Crystal  Symmetry  Functional  Result
Sc2Ag2Ti2Se7S  Cm  PET-OMAD-S (machine-learned potential)  G_VRH 20.33 GPa; VRH Young's modulus 55.43 GPa; largest normal-mode wavenumber at the simulation cell's Brillouin-zone center 329.4 cm^-1; mixing energy relative to ScAgTiS4 and ScAgTiSe4 in the Imma structure 3.207 meV per atom; isotropic Poisson ratio (VRH) 0.363; vL (polycrystal) 4.269 km s⁻¹
Ta3Al2  P4/mbm  EAM (force field)  G_VRH 38.34 GPa; VRH Young's modulus 106.8 GPa; C11 187.6 GPa; C12 157.3 GPa; C13 146.2 GPa; C33 220.2 GPa
BaGa2Se4  Cccm  PET-MAD-S 1.6 (machine-learned potential)  G_VRH 17.08 GPa; VRH Young's modulus 42.93 GPa; isotropic Poisson ratio (VRH) 0.257; vL (polycrystal) 3.301 km s⁻¹; S-wave velocity of the polycrystalline material 1.887 km s⁻¹; elastic Debye temperature θD 202.4 K
TaNb4Se4  I4/m  PET-MAD-S 1.6 (machine-learned potential)  G_VRH 56.56 GPa; VRH Young's modulus 144.2 GPa; C11 159.7 GPa; C12 87.81 GPa; C13 71.44 GPa; C33 179.0 GPa
Au5Ga2Sn2  P-1  PET-MAD-S 1.6 (machine-learned potential)  G_VRH 20.21 GPa; VRH Young's modulus 55.98 GPa; isotropic Poisson ratio (VRH) 0.385; vL (polycrystal) 2.955 km s⁻¹; S-wave velocity of the polycrystalline material 1.278 km s⁻¹; elastic Debye temperature θD 157.6 K
Sc3Ni4Ge2Si2  Immm  MACE-MPA-0 (machine-learned potential)  G_VRH 79.33 GPa; VRH Young's modulus 198.4 GPa; isotropic Poisson ratio (VRH) 0.251
Ca2Pd3  Cmce  PET-OMat-S (machine-learned potential)  G_VRH 24.24 GPa; VRH Young's modulus 65.03 GPa; isotropic Poisson ratio (VRH) 0.341; vL (polycrystal) 4.057 km s⁻¹; S-wave velocity of the polycrystalline material 1.992 km s⁻¹; elastic Debye temperature θD 238.7 K
Sr4CuPd3  Pm  PET-MAD-S 1.6 (machine-learned potential)  G_VRH 14.39 GPa; VRH Young's modulus 37.56 GPa; largest normal-mode wavenumber at the simulation cell's Brillouin-zone center 215.0 cm^-1; mixing energy relative to SrCu and SrPd in the R-3m structure -44.35 meV per atom; isotropic Poisson ratio (VRH) 0.305; vL (polycrystal) 3.337 km s⁻¹